A neutral Se antisite on the Cd site (site 3 of 4) in Cd<sub>4</sub>ZnS<sub>4</sub>Se (No. 8) (supercell size: 30 atoms) was studied in DFT-HSE06, where its calculated widest gap near the Fermi level equals 1.811 eV and its calculated gap between filled and empty levels equals 1.811 eV.